Calculated properties

compound	space group	case	theory	remark	result
inverse Heusler Mn2CoAl	F-43m	+1.6% biaxial strain in the (001) plane	DFT (PBEsol)	doubtful	volume 11.4 Å³ per atom
InGa3Se3S	P3m1, #156	+1% (0001) biaxial strain	HSE06@PBE	-	calculated Eg (direct) 1.159 eV